When PaFrBr6 (R-3m) is calculated with r²SCAN+rVV10, the electron density of states mass is 31 m_e, the effective density of conduction states at 300 K is 4.3e+21 per cm³, the distance to the next conduction band is 0.23 eV, the hole mass is 2.2 m_e, the hole density of states mass is 5.5 m_e and the effective density of valence states at 300 K is 3.2e+20 per cm³.
We ran DFT (r2SCAN) on Pt2Mo (Cmcm) and found that its states at Fermi level with spin-orbit coupling is 0.71 per eV per atom.
When ThCuNaSe3 (Cmcm) is calculated with r²SCAN+rVV10 shifted to the HSE06 gap, the theoretical onset above band gap is 0.37 eV, the onset of direct absorption at 10 per μm is 3.37 eV, the direct absorption at 589 nm is 0.00 per μm and the efficiency of an ideal solar cell 0.5 μm thick by direct absorption is 7.8 %.
When Mg2OSe (Pmmn) is calculated with hybrid DFT (HSE06), the theoretical band gap is 3.57 eV.
We ran DFT (r2SCAN) on MoLa2O6 (C2/c) and found that its elastic constant (C11) is 148 GPa, its elastic constant (C12) is 55.4 GPa, its elastic constant (C13) is 70.4 GPa, its elastic constant (C22) is 162 GPa, its elastic constant (C23) is 67.8 GPa and its elastic constant (C33) is 186 GPa.
We ran r²SCAN shifted to the HSE06 gap on Ti2BaTeO8 (C2/m) and found that its refractive index at long wavelengths is 1.82, its electronic permittivity is 3.33, its refractive index at 589 nm is 1.86, its birefringence at long wavelengths is 0.145, its birefringence at 589 nm is 0.155 and its Abbe number is 37.
We ran DFT (r2SCAN) on V6NiRh (Pm-3) and found that its volume is 12.9 Å³/atom.
When Sn3MnBr6Cl2 (C2/m) is calculated with r²SCAN+U+rVV10, the mean Bader charge (Mn) is 1.36 e, the mean Bader charge (Sn) is 1.26 e, the mean Bader charge (Br) is -0.63 e and the mean Bader charge (Cl) is -0.69 e.